Compound	System	Theory	Remark	Result
GaN(0001), with OH on three in four of the top Ga atoms and H2O on the rest	reaction O-H* + InMe3 → O-InMe2* + CH4 (first ligand exchange), 1.05 nm² cell	r2SCAN+rVV10	other bonds change too; the polar slab has an unscreened field	In-O bond length of the newly formed bond in the product 2.19 Å
α-cristobalite SiO₂(101) with a single-silanol surface concentration of 4.9 × 10¹⁴ cm⁻²	reaction O-In(NMe2)2* + H2O → O-In(NMe2)(OH)* + HNMe2 (co-reactant's ligand exchange; following O-H* + In(NMe2)3 → O-In(NMe2)2* + HNMe2; the grafted In is bonded to one O and one OH of the surface), periodic cell with a 1.63 nm² cross section	r2SCAN+rVV10	the starting surface has a lower form	length of the newly formed In–O bond in the product 2.01 Å; length of the newly formed H–O bond in the product 0.99 Å